Simulation summary

GGA-PBE predicts that a Si substitutional on Al in D03-ordered triiron aluminide (1 in 8) has a density of states within about 0.4 eV of the Fermi energy of 0.976 states/eV per atom, a degree of spin polarisation around E_F of -15.98 %, a M_tot per cell of 43.67 μ_B and a highest spin magnetic moment among all atomic sites of 2.343 μ_B. LAK gives a B substitutional on C (site 5 of 5) in Ta₂Si₃C₅ (P3m1) (5% B) a density of states within about 0.4 eV of the Fermi energy of 0.144 states/eV per atom. r2SCAN meta-GGA gives a Mo substitutional on Nb (site 2 of 2) in NbSiC₂ (P3m1) (1 in 8) a density of states within about 0.4 eV of the Fermi energy of 0.291 states/eV per atom. GGA-PBE gives a Cr substitutional on Sn in SnPtSe₄ (P3̄m1) (1 in 4) a density of states within about 0.4 eV of the Fermi energy of 0.217 states/eV per atom, a degree of spin polarisation around E_F of -8.32 %, a M_tot per cell of 2.862 μ_B and a highest spin magnetic moment among all atomic sites of 3.200 μ_B. optB88-vdW gives an I substitutional on S in NbWS₂Se₂ (P6̄m2) (1 in 8) a density of states within about 0.4 eV of the Fermi energy of 0.419 states/eV per atom. GGA-PBEsol predicts that Ga substituting for Si in TaSiC2 (R3m) (1 in 16) has a density of states within about 0.4 eV of the Fermi energy of 0.334 states/eV per atom. GFN1-xTB (tight binding) predicts that neutral Ge on the Si site (next to 2 C) in Ge₃Si₂C (Cm) (36-atom cell) has a density of states within about 0.4 eV of the Fermi energy of 0.088 states/eV per atom. r2SCAN meta-GGA gives Pd6Si2Ge (P-6) a density of states within about 0.4 eV of the Fermi energy of 0.213 states/eV per atom. GGA-PBEsol predicts that neutral Ga on the As site in InGaNAs (R3m) (28-atom cell) has a density of states within about 0.4 eV of the Fermi energy of 0.150 states/eV per atom. GGA-PBEsol predicts that LaYAl4 (I-4m2) has a density of states within about 0.4 eV of the Fermi energy of 0.577 states/eV per atom. GGA-PBEsol predicts that the neutral Mg vacancy in MgSnSb₂ (R3m) (28-atom cell) has a density of states within about 0.4 eV of the Fermi energy of 0.348 states/eV per atom. r2SCAN meta-GGA predicts that a Sb substitutional on Si (next to 6 Fe and 2 Mn) in Mn₃Fe₃Si₂ (R3m) (1 in 8) has a density of states within about 0.4 eV of the Fermi energy of 0.862 states/eV per atom, a degree of spin polarisation around E_F of -16.03 %, a M_tot per cell of 54.4 μ_B and a highest spin magnetic moment among all atomic sites of 2.733 μ_B. GGA-PBEsol gives neutral W on the Ta site in TaWN₂ (Pmm2) (32-atom cell) a density of states within about 0.4 eV of the Fermi energy of 0.395 states/eV per atom. GGA-PBE gives a neutral C self-interstitial in TiWAlC (P3̄m1) (32-atom cell) a density of states within about 0.4 eV of the Fermi energy of 0.374 states/eV per atom. GGA-PBE predicts that La2Sn (P63/mmc) (remark: doubtful) has a density of states within about 0.4 eV of the Fermi energy of 1.391 states/eV per atom. DFT-LDA predicts that a Ga substitutional on Ge (site 2 of 4) in Ge₃C (P4̄m2) (16.7% Ga) has a density of states within about 0.4 eV of the Fermi energy of 0.144 states/eV per atom. GGA-PBE gives a Bi substitutional on Ge (site 3 of 4) in Si₂CGe (Cm) (1 in 8) a density of states within about 0.4 eV of the Fermi energy of 0.159 states/eV per atom. GGA-PBE gives a P substitutional on O (next to 2 Ru and 1 W) in WRuO₄ (Cmmm) (12.5% P) a density of states within about 0.4 eV of the Fermi energy of 0.365 states/eV per atom. GGA-PBEsol gives CdSnSb2 (R3m) a density of states within about 0.4 eV of the Fermi energy of 0.239 states/eV per atom. PBE+D3(BJ) predicts that an I substitutional on Se (site 2 of 2) in Hf₂SSe₂Te (P3m1) (5.56% I) (remark: doubtful) has a density of states within about 0.4 eV of the Fermi energy of 0.204 states/eV per atom. DFT-LDA gives a P substitutional on C in CSi₃ (R3̄m) (1 in 8) a density of states within about 0.4 eV of the Fermi energy of 0.172 states/eV per atom. r2SCAN+SOC predicts that Ag₅Pb₂O₆ (P3̄1m) has a density of states within about 0.4 eV of the Fermi energy of 0.097 states/eV per atom. r2SCAN meta-GGA gives a P substitutional on Si (site 5 of 5) in CSi₅ (P6̄m2) (1 in 30) a density of states within about 0.4 eV of the Fermi energy of 0.152 states/eV per atom. DFT-LDA gives a Bi substitutional on Se (site 2 of 6) in Ta₂Se₃Te (P3m1) (1 in 18) a density of states within about 0.4 eV of the Fermi energy of 0.594 states/eV per atom.